First-principles data

HSE06 gives the cubic intermetallic EuHg (110) surface [Pm$\bar{3}$m] (10.7 Å thick layer) a work function of 3.0 eV.
PBEsol gives tetragonal ordered Ta$_{0.5}$Nb$_{0.5}$NiSi$_2$ [P4mm] a calculated band gap of 0.0 eV.
HSE06 predicts that the (001) facet of monoclinic gold tin antimonide (AuSn$_3$Sb) [P2$_1$/c] (5.9 Å thick layer) (remark: doubtful) has a density of states within about 0.2 eV of the Fermi level of 0.440 states/eV per atom.
PET-OMat-S (machine-learned potential) gives Sn3HgMg4S6Te2 [I4mm] a formation energy of -0.7 eV per atom.
r2SCAN predicts that a Sn substitutional on Hf (4-fold site) in tetragonal hafnium germanide (Hf$_3$Ge$_2$) [P4/mbm] (1/18 substitution) has a substitution energy of 2.1 eV.
SOGGA11 predicts that a Bi substitutional on Te (site 1 of 2) in monoclinic PtSnS$_3$Te [Cm] (1/4 substitution) (remark: doubtful: it includes the strain energy of another functional's geometry) has a substitution energy of 0.3 eV.
TASK gives cubic cesium hexachloroosmate (Cs$_2$OsCl$_6$) [Fm$\bar{3}$m] a density of states within about 0.2 eV of the Fermi level of 0.824 states/eV per atom, a spin polarisation near the Fermi level of -100 % and a largest spin moment on one atom of 1.635 μB.
DD-RSH-CAM predicts that a neutral vacant O site in cubic LaOH [F$\bar{4}$3m] (24-site supercell) has a calculated widest gap near the Fermi level of 3.501 eV and a calculated gap between filled and empty levels of 0.650 eV.
GAM predicts that tetragonal hafnium silicide (Hf$_3$Si$_2$) [P4/mbm] has a density of states within about 0.2 eV of the Fermi level of 0.656 states/eV per atom.
r2SCAN predicts that the (10-10) surface of Cs5CuBi2 [R-3m] (5.6 Å film) (remark: doubtful: the run may have ended in a false, metastable or unconverged electronic or spin state) has an electron affinity of 1.6 eV.
TASK gives the tetragonal Al$_3$AsSb$_2$ (100) surface [I$\bar{4}$m2] (6.4 Å thick layer) an ionization energy of 5.2 eV.
PBEsol gives a Cd substitutional on Zn in tetragonal ZnCu$_2$GeTe$_4$ [I$\bar{4}$] (1/4 substitution) a substitution energy of 0.2 eV.